Simulation summary

Task: estimate the time-dependent LDA result for the barium europium sulfide Ba2EuS7 (space group C2, #5).
Answer: TDDFT principal electron energy-loss peak position 22.7 eV

Q: What does r2SCAN+rVV10 give for SnI3Cl3 (space group P-1)?
A: The mean atomic volume is 36.9 A^3/atom.

Task: estimate the r2SCAN+rVV10 result for TlCu3Te3 (space group P63/m).
Answer: volumetric mass density 8.22 g cm⁻³, ΔE vs. competing phases 93 meV atom⁻¹, E_coh 3.24 eV per atom and DOS(EF) 0.72 per eV per atom

Task: estimate the r²SCAN result for Mg3BN3 (space group P63/mmc).
Answer: net magnetic moment μ 0.00 Bohr magnetons per atom

Q: What does r2SCAN+rVV10 give for the potassium lithium lanthanum chloride KLi2LaCl6 (space group P312, #149)?
A: The mean atomic volume is 26.1 A^3/atom.

Task: estimate the r²SCAN result for half-Heusler TiNiGe.
Answer: enthalpy of formation -0.75 eV per atom

Task: estimate the the Bethe-Salpeter equation (on r2SCAN's bands) result for ZrNbO2Cl4 (space group P-1).
Answer: Bethe-Salpeter binding energy Eb of the first singlet exciton 0.995 eV, E(first bright exciton) − E(S1) 538 meV, total oscillator strength f_tot of the first bright exciton 0.89 per nm³, oscillator strength of the first bright exciton along its strongest polarization direction 2.7 per nm³ and exciton singlet–triplet splitting 392.0 meV

Task: estimate the r²SCAN result for SrScHO2 (space group P4/mbm, #127).
Answer: volumetric mass density 4.23 g cm⁻³, ΔE vs. competing phases 76 meV atom⁻¹ and E_coh 5.44 eV per atom

Task: estimate the derived from HSE06 and from r2SCAN's bands fitted to HSE06's (with spin-orbit coupling) result for KY2CuS4 (space group Cmcm) (temperature: 300, bands: hse06, carriers: holes, doping: 19).
Answer: calculated band gap including spin-orbit coupling 2.00 eV

Q: What does r²SCAN give for Ba3Lu2O5Te (space group P4/mmm)?
A: The enthalpy of formation is -3.19 eV per atom.

Q: What does r2SCAN+rVV10 give for the rubidium yttrium iodide RbYI3 (space group P63/m, #176)?
A: The DOS(EF) is 0.442 per eV per atom.

Task: estimate the r²SCAN result for Ba2Hg2InSn (space group P-6m2).
Answer: highest magnetic moment on any atom 0.11 μB, magnetization 0.04 T, magnitude of the spin polarisation of the Fermi-level density of states 65 % and energy gain of the FM state over the most stable alternative spin configuration 56 meV per magnetic atom